Simulation summary

Compound  Space group  System  Functional  Remark  Result
PtIr2  I4/mmm  -  DFT-r2SCAN  -  density of states within about 0.4 eV of the Fermi level 1.153 states/eV per atom
Rh3Te8  R-3  Se_Te (4-fold site), 1 in every 24 substituted  MVS  -  density of states within about 0.4 eV of the Fermi level 0.305 states/eV per atom
La8AgGa2  P-1  neutral Ga vacancy, 33-atom cell  DFT (LDA)  -  density of states within about 0.4 eV of the Fermi level 1.121 states/eV per atom
MoHfCN  P31m  -  DFT-HSE06  -  density of states within about 0.4 eV of the Fermi level 0.329 states/eV per atom
Sn4P7N  R3  -  DFT-HSE06  -  density of states within about 0.4 eV of the Fermi level 0.157 states/eV per atom
Sn3Sb2As  I4/mmm  -  r2SCAN+D3(BJ)-ATM+SOC  -  density of states within about 0.4 eV of the Fermi level 0.424 states/eV per atom
V3P  I-4  -  r2SCAN+D3(BJ)-ATM  -  density of states within about 0.4 eV of the Fermi level 0.786 states/eV per atom
TiNi5Cu2  I4/mmm  neutral Ti vacancy, 32-atom cell  DFT-r2SCAN  -  density of states within about 0.4 eV of the Fermi level 0.760 states/eV per atom; spin polarisation near the Fermi level -36.20 %; largest spin moment on one atom 0.446 μB
1T'-molybdenum ditelluride  -  -  r2SCAN+D3(BJ)  -  density of states within about 0.4 eV of the Fermi level 0.304 states/eV per atom
AgCu8In3  Cm  neutral Cu vacancy (site 2 of 4), 36-atom cell  HSE12s  -  density of states within about 0.4 eV of the Fermi level 0.314 states/eV per atom
Mo7Nb  R-3m  neutral Mo_Nb, 32-atom supercell  DFT-PBEsol  -  density of states within about 0.4 eV of the Fermi level 0.581 states/eV per atom
Cu4Ag5  P31m  Cd_Ag (next to 8 Ag and 4 Cu), 20% Cd doping  DFT-PBEsol  -  density of states within about 0.4 eV of the Fermi level 0.282 states/eV per atom
Al5CoTaTi3  P4mm  neutral Co_Ti (site 3 of 3), 40-atom supercell  DFT-r2SCAN  -  density of states within about 0.4 eV of the Fermi level 0.571 states/eV per atom; spin polarisation near the Fermi level 1.24 %; largest spin moment on one atom 1.790 μB
TiHf2S2Se4  P-3m1  vanadium incorporated on the hafnium sublattice, 1 in every 8 substituted  DFT (LDA)  -  density of states within about 0.4 eV of the Fermi level 0.339 states/eV per atom; spin polarisation near the Fermi level 23.49 %; net spin moment of the cell 1.151 μB; largest spin moment on one atom 1.228 μB
ζ-Fe2N-type ditungsten carbide  -  P_C, 25% P doping  r2SCAN-L  -  density of states within about 0.4 eV of the Fermi level 0.509 states/eV per atom
Y4RuNi3  P4/mmm  -  N12  -  density of states within about 0.4 eV of the Fermi level 0.583 states/eV per atom
Sn2Ir  Fm-3m  Ag_Sn, 1 in every 16 substituted  DFT-HSE06  -  density of states within about 0.4 eV of the Fermi level 0.402 states/eV per atom
La2Rh4InSn3  P-4m2  neutral Rh vacancy (site 3 of 3), 30-atom cell  rev-vdW-DF2  -  density of states within about 0.4 eV of the Fermi level 0.723 states/eV per atom
Mo2Ti2S7Te  P3m1  In_Ti (3-fold site), 1 in every 8 substituted  r2SCAN+D3(BJ)  -  density of states within about 0.4 eV of the Fermi level 0.273 states/eV per atom; spin polarisation near the Fermi level 5.12 %; net spin moment of the cell 1.403 μB; largest spin moment on one atom 0.293 μB
ZrHfN2  Pmmn  -  r2SCAN+D3(BJ)  -  density of states within about 0.4 eV of the Fermi level 0.240 states/eV per atom
Zr3Ti5Si8  Pm  -  v2-sregTM  -  density of states within about 0.4 eV of the Fermi level 0.378 states/eV per atom
ScY2As2  P4/mbm  neutral v_Sc, 30-atom supercell  r2SCAN+SOC  -  density of states within about 0.4 eV of the Fermi level 0.621 states/eV per atom
Ga4Au3PdBa2  P-4m2  neutral v_Ba, 30-atom supercell  DFT-r2SCAN  -  density of states within about 0.4 eV of the Fermi level 0.485 states/eV per atom
D022 NbAl3  I4/mmm  La substituting for Nb, 1 in 9  r2SCAN+SOC  -  density of states within about 0.4 eV of the Fermi level 0.215 states/eV per atom
Ag7Al  Fm-3m  Ge substituting for Al, 1 in 4  DFT-r2SCAN  -  density of states within about 0.4 eV of the Fermi level 0.233 states/eV per atom
Sc8Si3Te4Se  R-3m  -  DFT-r2SCAN  -  density of states within about 0.4 eV of the Fermi level 0.330 states/eV per atom
MoW2Ta  Immm  -  r2SCAN+SOC  -  density of states within about 0.4 eV of the Fermi level 0.402 states/eV per atom
Zn4RuSc2  P4/nmm  Cd_Zn, 1 in every 16 substituted  DFT-PBEsol  -  density of states within about 0.4 eV of the Fermi level 0.292 states/eV per atom
Mg2YPd4Sn  R-3m  neutral Y vacancy, 32-atom cell  rMS-RPBEl  -  density of states within about 0.4 eV of the Fermi level 0.376 states/eV per atom
copper germanium telluride (Cu2GeTe3)  Imm2  Cd_Cu, 25% Cd doping  DFT-r2SCAN  -  density of states within about 0.4 eV of the Fermi level 0.183 states/eV per atom
SnVS4  P2/c  neutral S_Sn, 24-atom supercell  TASK  -  density of states within about 0.4 eV of the Fermi level 0.285 states/eV per atom; spin polarisation near the Fermi level 94.34 %; net spin moment of the cell 4 μB; largest spin moment on one atom 1.679 μB
CdKFr2F6  I4/m  -  HISS  doubtful: the average over energy may be far from the value at the Fermi level itself, and can even change the other way  density of states within about 0.4 eV of the Fermi level 0.536 states/eV per atom